DFT results

Bi₄MgO₈ (#2), neutral bismuth vacancy defect (site 1 of 3), supercell size: 26 atoms by DFT-HSE06 => computed maximum gap around the Fermi energy 0.766 eV, computed gap between the highest occupied and lowest unoccupied levels 0.000 eV